Simulation summary

Co2NiAl (F-43m) was studied in r2SCAN meta-GGA, where its net magnetic moment equals 0.9 μB per atom.
Within r2SCAN meta-GGA, B2CN2 (R3m) is found to have a net magnetic moment of 0.0 μB per atom.
LaSbTe (P4/nmm) was studied in GGA-PBE, where its net magnetic moment equals 0.0 μB per atom.
Within r2SCAN+rVV10, hexagonal perovskite rubidium magnesium hydride is found to have a net magnetic moment of 0.0 μB per atom.
Within r2SCAN+rVV10, SiNH7 (R3m) is found to have a net magnetic moment of 0.0 μB per atom.
Cd2Rh2Mg3Sc5 (F-43m) was studied in GGA-PBEsol, where its net magnetic moment equals 0.0 μB per atom.
Within r2SCAN+rVV10, Sb3C16F9 (P3) is found to have a net magnetic moment of 0.0 μB per atom.
Within r2SCAN+rVV10, BaFe2S3 (Amm2) is found to have a net magnetic moment of 0.0 μB per atom.